Computed values

HSE06 with spin-orbit coupling run on Cu2GeMgSe4 in I-42m finished: HSE06 direct–fundamental gap difference including SOC = 0.00 eV, spin–orbit lowering of the HSE06 gap Eg = 0.08 eV
HSE run on O10S2SnSr6Zr2 in P-1 finished: computed smallest direct gap = 3.88 eV
HSE run on AsGa4P3 in P-43m finished: computed smallest direct gap = 1.93 eV
r2SCAN+rVV10 run on Bi5SbO8(NO3)4 in P2, (001) surface, atoms: as cut finished: ionisation energy I at the semilocal level = 8.16 eV, semi-local DFT electron affinity (EA) = 5.74 eV
r2SCAN+U run on Ni16CoSi7O32 in P1 finished: bulk modulus B0 = 161 GPa
r2SCANh run on MgO6V2 in P-3 finished: computed bandgap = 3.85 eV
r2SCAN+U run on Cr6O25Sb8 in P-1 finished: bulk modulus B0 = 115 GPa
r²SCAN run on SnVO2 in R-3m finished: bulk modulus B0 = 133 GPa
RPBE run on AlIn2Pd4Pt in Pbam, (201) slab (remark: on (201), C next to Pd, O to Al and In) finished: final-state energy EFS for CO2 dissociation (adjacent fragments, RPBE) = 0.54 eV
r²SCAN run on Al2C2CrMoTi in R3m finished: bulk modulus B0 = 164 GPa
r²SCAN run on O4SrV2 in Pmmn finished: formation enthalpy = -2.82 eV/atom
r²SCAN run on B2 AlRu in Pm-3m finished: r2SCAN electron-phonon resistivity at room temperature in the lowest-resistivity direction = 6.77 uOhm cm, resistivity anisotropy ρ_max/ρ_min (r2SCAN) = 1.00, phonon contribution to the resistivity at 77 K (Ziman formula, r2SCAN meta-GGA) = 0.91 uOhm cm, temperature coefficient of the phonon-limited resistivity at room temperature in r2SCAN = 0.373 % per K, Drude mean free time of electrons at room temperature from the r2SCAN functional = 11.2 fs, ħω_p (r²SCAN) = 8.02 eV
r2SCAN+rVV10 run on InLi5Te3 in P-3m1 finished: ρ = 3.94 g/cm³, energy above the lowest-energy combination of other phases = 35 meV atom⁻¹, cohesive energy per atom = 3.02 eV/atom
r²SCAN run on IrAg27Al4 in Pm-3m, (111) surface, slab: large finished: E_ads of H2O (r2SCAN) = -0.37 eV, E_ads of NH3 (r2SCAN) = -1.01 eV, r2SCAN adsorption energy difference (H2O minus NH3) = 0.64 eV
r²SCAN run on Ir2Mg2Ta in I4/mmm finished: formation enthalpy = -0.54 eV/atom
r²SCAN run on Ca6Cu23 in Fm-3m finished: ρ = 6.34 g/cm³, energy above the lowest-energy combination of other phases = 44 meV atom⁻¹, cohesive energy per atom = 3.59 eV/atom, density of states at the Fermi level = 0.36 per eV per atom
r²SCAN run on MnSn in Pnma finished: maximum atomic magnetic moment μ_max = 3.84 μ_B, saturation magnetization = 0.00 T, spin polarization ratio at the Fermi energy (absolute value) = 0.00 %, energy by which FM order is favored over the best competing order = -95 meV per magnetic atom
r2SCAN+rVV10 run on n = 2 Ruddlesden–Popper phase Al2O7Pr2Sr finished: electron DOS mass = 0.59 m₀, m*_DOS,h = 3.14 m₀, minimum energy separation to the next conduction band for states near the CBM = 1.65 eV, effective electron mass mn* in the direction of lowest mass = 0.54 m₀, heaviest principal electron mass = 0.81 m₀, absolute CBM offset between spin channels = 0.00 eV
r2SCAN+rVV10 run on CuLiTe in F-43m finished: formation enthalpy = -0.61 eV/atom
r²SCAN run on pyrochlore Hg2O7Sb2, (211) slab finished: VBM depth below vacuum = 6.82 eV
r²SCAN run on F7GaZn2 in P-1, (01-1) slab finished: surface energy γ = 0.48 J m⁻²
r²SCAN run on Mg3Pd20Si6 in F-43m, (111) slab (remark: on the MgPd6 side of (111), with the saddle 0.18 eV below the gas) finished: r2SCAN activation energy for H2 dissociation from the gas phase = 0 eV
r2SCAN+rVV10 run on CaY2HfSe6 in Fdd2 finished: formation enthalpy = -1.98 eV/atom
r²SCAN run on AlGaNi3Zn in P3m1 finished: formation enthalpy = -0.44 eV/atom
HSEsol run on OS5Te24Zn30 in P1 finished: ρ = 5.62 g/cm³, energy above the lowest-energy combination of other phases = 53 meV atom⁻¹
r2SCAN+rVV10 run on AsInO6Sn in P-31c finished: electron DOS mass = 0.23 m₀, m*_DOS,h = 17.66 m₀, minimum energy separation to the next conduction band for states near the CBM = 2.59 eV, effective electron mass mn* in the direction of lowest mass = 0.23 m₀, heaviest principal electron mass = 0.24 m₀, absolute CBM offset between spin channels = 0.00 eV
r²SCAN run on BaO6V2 in C222, (110) slab (remark: perhaps lowered by a distortion) finished: surface energy γ = 0.61 J m⁻²
r²SCAN run on Al16Gd8La8O47 in Pm finished: average volume per atom = 10.8 Å³ per atom
r²SCAN run on CaBiO(CO3)F in Pca21 finished: ρ = 5.79 g/cm³, energy above the lowest-energy combination of other phases = -11 meV atom⁻¹, cohesive energy per atom = 5.29 eV/atom; vs experiment: CaBiO(CO3)F (kettnerite, P4/nmm): density 5.85 g/cm³ (X-ray cell)
GGA-PBEsol run on Ac2AlGaO6 in Fm-3m finished: ρ = 9.16 g/cm³, energy above the lowest-energy combination of other phases = 1 meV atom⁻¹
r²SCAN run on RbS4Zr2 in P2_1/m, (201) slab finished: vacuum work function = 3.53 eV
DD-r2SCANH with spin-orbit coupling run on Lu2Se4Sr in Pnma finished: DD-r²SCANH direct–fundamental gap difference Eg,dir − Eg = 0.00 eV